Calculated properties

* Si(100)-(2×1), with one Cl on each dimer atom, etch step (*Si)2SiCl2 + Br(g) → (*Si)SiBrCl2 + *Si• (Br• breaking the Si-Si back bond; once the site has reacted with 1 Cl2), 1.18 nm² cell: r2SCAN+rVV10 (remark: includes the strain of a crowded layer; the path was followed in a higher electronic state) d_Si-Br (new bond, product) 2.22 angstrom